Computed values

At the r2SCAN+rVV10 level, ScYC in P2₁/m, No. 11 shows a main component Vzz of the EFG tensor at C of 0.78 ×10²¹ V/m² and an asymmetry parameter of the electric field gradient at C of 0.02.

At the r2SCAN+rVV10 level, K₃BAs₂ in C2/c, No. 15 shows a main component Vzz of the EFG tensor at B of -2.59 ×10²¹ V/m², an asymmetry parameter of the electric field gradient at B of 0.00, an absolute value of the nuclear quadrupole coupling constant of boron of 2.54 MHz, a highest ν_NQR(B) of 1.27 MHz, a main component Vzz of the EFG tensor at As of -2.78 ×10²¹ V/m² and an asymmetry parameter of the electric field gradient at As of 0.09.